{"formula": "SrHPO3·H2O", "sg": "No. 14", "xc": "r²SCAN+rVV10", "C44 [GPa]": 16.4, "C55 [GPa]": 26.8, "C66 [GPa]": 3.3, "C15 [GPa]": 2.5, "C25 [GPa]": -9.7, "C35 [GPa]": 5.7}
{"formula": "CsTlSnO3 (cesium thallium tin oxide)", "sg": "No. 15", "xc": "r2SCAN", "E_f [eV atom⁻¹]": -1.42}
{"formula": "Sr6Si2NH", "sg": "No. 14", "xc": "r²SCAN+rVV10", "shortest Sr–N bond length [Å]": 2.52, "shortest Sr–H bond length [Å]": 2.72, "shortest Sr–Si bond length [Å]": 3.17}
{"formula": "Sc2VInN (scandium vanadium indium nitride)", "sg": "No. 123", "xc": "r2SCAN", "number of 3d electrons per scandium atom in filled states": 1.8, "centroid of the occupied Sc 3d PDOS (EF = 0) [eV]": -2.32, "number of 3d electrons per vanadium atom in filled states": 3.7, "centroid of the occupied V 3d PDOS (EF = 0) [eV]": -1.52, "number of 5s electrons per indium atom in filled states": 1.2, "centroid of the occupied In 5s PDOS (EF = 0) [eV]": -6.30}
{"formula": "tetragonal Mo2B", "sg": "I4/mcm", "xc": "r2SCAN", "mean Bader effective charge QB of Mo [e]": 0.50, "mean Bader effective charge QB of B [e]": -1.01}
{"formula": "Sr2CdPuO6 (strontium cadmium plutonium oxide)", "sg": "No. 14", "xc": "r²SCAN+U", "calculated energy band gap [eV]": 1.29}
{"formula": "Cs2SnTe4 (cesium tin telluride)", "sg": "No. 62", "xc": "r²SCAN+rVV10", "atomic volume [A^3/atom]": 41.5}
{"formula": "CuInTeO6", "sg": "P42nm", "xc": "r2SCAN", "shortest Te–O bond length [Å]": 1.93, "shortest Cu–O bond length [Å]": 2.00, "shortest In–O bond length [Å]": 2.11}